1. rhombohedral NbLa2CaO6 [#148]: r²SCAN effective density of valence states at 300 K 1.3e+20 per cm³
2. LaCu6 [P21/c]: r²SCAN unscreened plasma energy of free electrons 3.12 eV, least unscreened plasma energy over polarisations 2.70 eV, lowest plasmon 11.79 eV, plasmonic quality −ε1/ε2 at 633 nm 0.45, sunlight absorbed by an opaque piece 34 %, daylight through a 10 nm film 28 %
3. orthorhombic Sn6Zr5Hf5 [#38]: r²SCAN electrons per atom (filled shells, Hf 5d) 3.2, band centre from the Fermi level (filled shells, Hf 5d) -1.97 eV, electrons per atom (filled shells, Zr 4d) 3.0, band centre from the Fermi level (filled shells, Zr 4d) -1.74 eV, electrons per atom (filled shells, Sn 5s) 1.3, band centre from the Fermi level (filled shells, Sn 5s) -8.20 eV
4. δ-Eu2Si2O7 [#62]: r²SCAN magnetisation 0.95 T
5. monoclinic C12H22Si2 [#14]: r2SCAN+rVV10 elastic constant (C46) -2.7 GPa
6. Ti3Rh5Pd [P63/mcm]: r²SCAN reflectance (450 nm) 60 %, reflectance (550 nm) 61 %, reflectance (633 nm) 62 %, reflectance (650 nm) 62 %
7. orthorhombic AgTe2Se3 [#71]: r2SCAN+rVV10 nearest neighbours (Ag–Se) 2.71 Å, nearest neighbours (Te–Se) 2.84 Å
8. monoclinic Zn4Au2Cu3 [#12]: r²SCAN mean Bader basin volume (Cu) 12.3 Å³, mean Bader basin volume (Au) 19.7 Å³, mean Bader basin volume (Zn) 12.0 Å³
9. CaLa2ScBi4 [P2/m]: r2SCAN+rVV10 mean interband ε2 from 800 to 2500 nm 17
10. trigonal NiZn2Rb3F9 [#164]: r2SCAN+U shifted to the HSE06 gap onset of direct absorption at 1 per μm 6.60 eV, theoretical onset above band gap 0.28 eV, onset of direct absorption at 10 per μm 7.24 eV, direct absorption at 589 nm 0.00 per μm, efficiency of an ideal solar cell 0.5 μm thick by direct absorption 0.0 %
11. FeWO4 [Cmmm]: r2SCAN+U formation energy -1.96 eV/atom; vs experiment: FeWO4 (ferberite, P2/c): formation enthalpy = -274.1 kcal/mol
12. hexagonal InBaSi [#194]: r²SCAN states at the Fermi level 0.48 per eV per atom
13. monoclinic C5H3Ag2N3O5 [#14]: r2SCAN+rVV10 hole mass (normal to the ab plane) 6.9 m_e, hole mass (along b) 7.5 m_e, hole mass (along a) 12 m_e
14. TiCuZnSn [Pmmm]: r²SCAN interband ε2 (0.5 eV) 22, interband ε2 (0.75 eV) 22, interband ε2 (1 eV) 20, interband ε2 (1.25 eV) 17, interband ε2 (1.5 eV) 16, interband ε2 (2 eV) 19
15. orthorhombic PaCoNaO4 [#74]: r2SCAN+U sizes of spin moments (with spin-orbit coupling, Co) 2.63 μB
16. monoclinic PdBaCl6 [#15]: r2SCAN+rVV10 energy above hull 0.0 meV/atom, cohesive energy 3.36 eV/atom, density 3.57 g/cm³
17. monoclinic RbSiHSe3 [#12]: r2SCAN+rVV10 formation energy -0.71 eV/atom
18. tetragonal Sc2Ba3H2O5 [#139]: r2SCAN shifted to the HSE06 gap onset of direct absorption at 1 per μm 5.09 eV, theoretical onset above band gap 0.13 eV, onset of direct absorption at 10 per μm 5.50 eV, direct absorption at 589 nm 0.00 per μm, efficiency of an ideal solar cell 0.5 μm thick by direct absorption 0.0 %
19. rhombohedral HfBiTe [#166]: r2SCAN+rVV10 reflectance (450 nm) 47 %, reflectance (550 nm) 49 %, reflectance (633 nm) 55 %, reflectance (650 nm) 55 %
20. K2MoH7 [C2/c]: r²SCAN mean electron effective mass 1.60 m_e
21. Co2TiGa [P4/mmm]: r²SCAN electrons per atom (filled shells, Ga 4p) 2.7, band centre from the Fermi level (filled shells, Ga 4p) -3.83 eV
22. trigonal Ba3TeS2 [#164]: r2SCAN+rVV10 field gradient Vzz (Te) 4.85 ×10²¹ V/m², field gradient's asymmetry (Te) 0.00, field gradient Vzz (S) -0.49 ×10²¹ V/m², field gradient's asymmetry (S) 0.00, quadrupole coupling size (S) 0.818 MHz, highest NQR line (S) 0.409 MHz
23. mottramite (PbCuVO5H): r2SCAN+U largest spin moment within a sphere 0.72 μB, mean spin splitting in the top 1 eV of filled states 0.019 eV, mean spin splitting in the bottom 1 eV of empty states 0.009 eV, best other order less best altermagnet 0.6 meV per magnetic atom
24. Y4AuC2Sb [P-6m2]: r²SCAN nearest neighbours (Y–C) 2.51 Å, nearest neighbours (Y–Au) 3.01 Å, nearest neighbours (Y–Sb) 3.21 Å